We ran r2SCAN+rVV10 on LiCuTe (F-43m) and found that its volume is 19 Å³/atom. When Al14 C21 P1 Ti35 (R3, #146) (without spin polarization) is calculated with r2SCAN meta-GGA, the volume is 13 Å³/atom. When Ge15 Nb1 O56 Sc16 (R-3m, #166) is calculated with r2SCAN meta-GGA, the volume is 10 Å³/atom. When N6 Ti1 Zr5 (Cmcm, #63) is calculated with r2SCAN meta-GGA, the volume is 12 Å³/atom.